Calculated properties

With PET-OMAD-S (machine-learned potential), we obtain for Mo3IrRhAl3 (P3m1) (remark: without LO-TO splitting) an ω_max(Γ) of 371 cm-1. With r2SCAN, we obtain for As1 In2 Sc4 Te1 (Cmmm, No. 65) a DOS near EF (about ±0.2 eV) of 0.716 states/eV per atom, a Voigt–Reuss–Hill shear modulus of 16.93 GPa, a VRH-averaged elastic modulus E of 46.68 GPa, a νH of 0.378, a longitudinal sound speed in the polycrystalline material of 4.068 km/s and a polycrystalline transverse sound velocity of 1.800 km/s. Calculations on Al3 Fe4 Ge1 (Im-3m, No. 229) with PBEsol yield a mass density of 6.867 g/cm3, an average distance from each atom to its closest neighbor of 2.455 Å, a lattice parameter a of 5.670 Å, an average distance between Al and its 8 nearest neighbours of 2.455 Å and an average distance between Ge and its 8 nearest neighbours of 2.455 Å. Calculations on Sb2Se5 (C2/c) with PBEsol (remark: without LO-TO splitting) yield an ω_max(Γ) of 219 cm-1. With mBEEF, we obtain for Ir6 Ti1 W1 (P4/mmm, No. 123) a DOS near EF (about ±0.2 eV) of 0.330 states/eV per atom. Calculations on Pd2 Ti1 (I4/mmm, No. 139) (+1% uniaxial deformation along [100]) with EAM (force field) (remark: without LO-TO splitting) yield an ω_max(Γ) of 232 cm-1. With PBEsol, we obtain for Ag2 S2 Sr1 (I4_1/amd, No. 141) (+2% uniaxial deformation along [110]) a mean atomic volume of 23.1 A^3/atom. Calculations on Al3 As1 P1 Sb1 (P3m1, No. 156) with LDA yield a CBM effective mass of 0.33 mₑ. Calculations on NbNiPt (C2/c) (+4.5% biaxial strain in the (001) plane, other dimensions held) with r2SCAN (remark: without LO-TO splitting) yield an ω_max(Γ) of 242 cm-1. Calculations on Mo7Ir (Pm-3) with PBEsol (remark: doubtful) yield a DOS near EF (about ±0.2 eV) of 0.726 states/eV per atom. Calculations on InAl2NAs2 (P3m1) with r2SCAN yield a DOS near EF (about ±0.2 eV) of 0.093 states/eV per atom. Calculations on Pd7 Ti1 (I4/mmm, No. 139) (+2.4% biaxial strain in (100), no Poisson relaxation) with HSE06 yield a DOS near EF (about ±0.2 eV) of 0.462 states/eV per atom, a ΔE vs. the undeformed cell of 18.97 meV per atom and an avg. in-plane stress (+ = tension) of 7.936 GPa. With r2SCAN, we obtain for Ru1 W3 (Pm-3m, No. 221) a mean atomic volume of 15.4 A^3/atom. Calculations on Ba1 Sn2 (Fd-3m, No. 227) with MS-PBEl yield a ΔHf of -0.59 eV per atom. Calculations on Mg1 O6 Sc2 Si1 (R3, No. 146) with G0W0+BSE yield an Eb^exc of the direct-exciton ground state of 0.879 eV, a lowest dipole-allowed exciton energy of 7.076 eV and a refractive index at λ = 589 nm from the Bethe–Salpeter equation of 1.939. Calculations on As1 H1 Sr1 (P2_1/m, No. 11) (+1.6% biaxial strain in (010), no Poisson relaxation) with PBEsol yield a ΔE vs. the undeformed cell of 2.657 meV per atom and an avg. in-plane stress (+ = tension) of 1.258 GPa. With WC, we obtain for CsBeAs (P63/mmc) a lowest optical phonon frequency at Γ (imaginary shown as negative) of 41.51 cm-1. Calculations on Mg4 O5 Zn1 (Immm, No. 71) ((010) plane strained biaxially by -3%) with PBEsol yield a mean atomic volume of 9.1 A^3/atom. With rMS-RPBEl, we obtain for WNi2Pd2 (Cm) a DOS near EF (about ±0.4 eV) of 0.894 states/eV per atom and an excess enthalpy over a mechanical mixture of I4/m WPd4 and I4/m WNi4 of 48.86 meV per atom. Calculations on zinc aluminate spinel (Fd-3m, No. 227) with r²SCAN+D4 yield a calculated bandgap energy of 4.78 eV. With HISS, we obtain for NiAg2In (I4/mmm) a lowest optical phonon frequency at Γ (imaginary shown as negative) of 80.00 cm-1. With r2SCAN, we obtain for Au1 Si2 Ti1 (P4/mmm, No. 123) (cell parameters taken from TiAuAl2) a DOS near EF (about ±0.2 eV) of 0.522 states/eV per atom, a ⟨vF⟩ of 4.791 10⁵ m/s, a polarization-averaged intraband plasma energy of 5.421 eV, an intraband plasma energy for polarisation parallel to the basal plane of 5.149 eV, an intraband plasma frequency ωp (E ∥ c) of 5.928 eV and an orientation-averaged ρλ product of 10.91 10⁻¹⁶ Ω m². Calculations on In1 S3 Sb1 (Pmn2_1, No. 31) with r²SCAN+D3(BJ) yield a mass density of 4.502 g/cm3, an average distance from each atom to its closest neighbor of 2.483 Å, a lattice parameter a of 3.776 Å, a unit-cell parameter b of 10.80 Å, a c of 12.04 Å and a mean distance between the In site and its first-shell neighbors of 2.821 Å. Calculations on Se2 Te1 Zn3 (Imm2, No. 44) with Stillinger-Weber (force field) yield a lowest optical phonon frequency at Γ (imaginary shown as negative) of 89.89 cm-1.